Calculated properties

## MgGa$_2$GeO$_6$ (space group P2/c)
PET-MAD, harmonic, on a structure that the potential relaxed and DFT didn't results
lowest Γ-point optical phonon frequency from a machine-learned potential (negative if imaginary): 96 cm^-1
MLIP highest zone-center phonon frequency without the non-analytical correction: 856 cm^-1
lowest cell-doubling zone-boundary phonon frequency (MLIP, imaginary modes shown as negative): 59 cm^-1
largest imaginary phonon frequency from a machine-learning potential (given as negative, 0 if none): 0 cm^-1
highest phonon frequency from a machine-learned interatomic potential: 881 cm^-1
first moment of the normalised phonon DOS from a machine-learned potential: 403 cm^-1

## IrV$_2$O$_7$ (space group Pa$\bar{3}$)
r2SCAN+rVV10 results
maximum local magnetic moment: 0.43 Bohr magnetons
spontaneous magnetization: 0.07 T
absolute value of the spin polarization at E$_F$: 99 %
energy change from FM to the most stable non-FM ordering: 10 meV per magnetic atom